TlAlPAs (R3m) | r²SCAN+D3(BJ)-ATM | enthalpy of formation: -0.22 eV per atom
NbTi5C3N3 (P4mm) | DFT-r2SCAN | enthalpy of formation: -1.43 eV per atom
K3RbGe2As4 (Cm) | AM05 (remark: doubtful: it includes the strain energy of another functional's geometry) | enthalpy of formation: -0.44 eV per atom
Pt3ZrS5Te3 (P3m1) | MACE-MPA-0 (machine-learned potential) (remark: doubtful: it includes the strain energy of another functional's geometry) | enthalpy of formation: -0.51 eV per atom
CsKCu2Cd2S4 (Cmm2) | DFT-HSE06 | enthalpy of formation: -0.84 eV per atom
MgHgSn2As4 (magnesium mercury tin arsenide) (I-4) | r²SCAN+rVV10 | enthalpy of formation: -0.21 eV per atom
Ta2Mo intermetallic (P4/mmm) | DFT-HSE06 | enthalpy of formation: -0.15 eV per atom
Ti5Pb (Cmmm) | PET-OMAD-S (machine-learned potential) | enthalpy of formation: -0.08 eV per atom
Cd2ZnSeTe2 (P3m1) | PET-OMAD-S (machine-learned potential) | enthalpy of formation: -0.44 eV per atom
MgCdZn3S5 (magnesium cadmium zinc sulfide) (R3m) | PBEsol+D3(BJ) (remark: doubtful: it includes the strain energy of another functional's geometry) | enthalpy of formation: -0.92 eV per atom
WNbGeSi3 (P4/mmm) | PET-OMAD-S (machine-learned potential) | enthalpy of formation: -0.43 eV per atom
BaC2N2Se2 (C2/c) | DFT-PBEsol | enthalpy of formation: -0.31 eV per atom
BaSrMg2SeS3 (Pmm2) | DFT-r2SCAN | enthalpy of formation: -1.99 eV per atom
ScZr3N (Pm-3m) | DFT (LDA) | enthalpy of formation: -0.90 eV per atom
Co2Ni2GePb (P4mm) | SOGGA | enthalpy of formation: 0.14 eV per atom
MnGe4S2Se3 (R3m) | PET-OMat-S (machine-learned potential) (remark: not the ground state) | enthalpy of formation: -0.26 eV per atom
YScGa2N4 (P4mm) | DFT-HSE06 | enthalpy of formation: -0.92 eV per atom
Pb4S2SeTe (I-42m) | vdW-DF3-opt2 | enthalpy of formation: -0.30 eV per atom
RbCdInBr6 (P312) | DFT-PBEsol | enthalpy of formation: -1.20 eV per atom
TaNb2Si2C5 (P3m1) | DFT-PBEsol | enthalpy of formation: 0.03 eV per atom
Sn3Ge3S3Te2Se (Cm) | DFT-PBEsol | enthalpy of formation: -0.29 eV per atom
Co2RhAl3 intermetallic (P4/mmm) | MACE-MPA-0 (machine-learned potential) | enthalpy of formation: -0.76 eV per atom
BiFeB2O6 (R-3) | DFT-r2SCAN (remark: not the ground state) | enthalpy of formation: -2.05 eV per atom
Ca2Mn2Rh2AsP3 (C2) | DFT-PBEsol (remark: doubtful: it relaxed to a cell whose proportions differ from the given one's by over 8%) | enthalpy of formation: -0.89 eV per atom
SrCaNCl (P-6m2) | PET-MAD-S 1.6 (machine-learned potential) | enthalpy of formation: -1.75 eV per atom
Ge5SSe3Te (R3m) | DFT (LDA) | enthalpy of formation: -0.21 eV per atom
Ti3CoPt2Ge3 (R32) | DFT-r2SCAN | enthalpy of formation: -0.69 eV per atom
CdHg4SeS2Te2 (Cm) | SevenNet-l3i5 (machine-learned potential) | enthalpy of formation: -0.22 eV per atom
Ca2AuSb (Fm-3m) | vdW-DF3-opt2 | enthalpy of formation: -0.98 eV per atom
Ca2Ti2SnO8 (C2/m) | DFT-r2SCAN | enthalpy of formation: -3.05 eV per atom
Ca2La4Hf2ON (I4/mmm) | DFT (LDA) (remark: doubtful: it includes the strain energy of another functional's geometry) | enthalpy of formation: -0.69 eV per atom
TaWN2 (tantalum tungsten nitride) (Pmc21) | PET-OMAD-S (machine-learned potential) | enthalpy of formation: -0.59 eV per atom